Calculations on SiH(NMe2)3 adsorbed on a free monolayer of h-BN (non-dissociative adsorption, θ = 0.74 nm⁻²) with ωB97M-V//r2SCAN+rVV10 (remark: not checked against measurements) yield an energy of adsorption, negative when adsorption is favorable of -0.66 eV.

With PBEsol with spin–orbit coupling + Landauer transport, we obtain for the Σ65 (810)[001] symmetric tilt grain boundary in fcc Ir (remark: the same calculation in r2SCAN missed its lab check) an AR of 0.443 fΩ m², an electron reflection coefficient R (mean) of 46.1 % and an area-normalised Landauer conductance, G/A of 1.039 ×10¹⁵ S/m².